[r2SCAN+rVV10] potassium palladium gallium germanide (KPdGa₂Ge) (C222₁): shear modulus G = 33 GPa, modulus of elasticity = 85 GPa
[r2SCAN+U] zinc manganese iron oxide (ZnMnFe₄O₈) (F4̄3m): shear modulus G = 70 GPa, modulus of elasticity = 185 GPa
[r2SCAN+rVV10] Hf₃SiO (Cmcm): shear modulus G = 103 GPa, modulus of elasticity = 260 GPa
[DFT-r2SCAN] intermetallic ZrNiIr (Imma): shear modulus G = 97 GPa, modulus of elasticity = 254 GPa